Computed values

When ordered Ge0.5Si0.5O2 (C2, No. 5) (same cell size and shape as SnSiO4) is calculated with LDA (remark: doubtful), the ⟨dNN⟩ (Ge site, 4-fold coordination) is 1.743 Å.
We ran PBE on ordered Sn0.5Ge0.5O2 (Cc, No. 9) and found that its ⟨dNN⟩ (Ge site, 4-fold coordination) is 1.761 Å.
When In2HfGeO7 (Cm, No. 8) is calculated with PBEsol, the ⟨dNN⟩ (Ge site, 4-fold coordination) is 1.767 Å.
We ran PBEsol on ordered Ge0.25Si0.75C (Cm, No. 8) and found that its ⟨dNN⟩ (Ge site, 4-fold coordination) is 1.952 Å.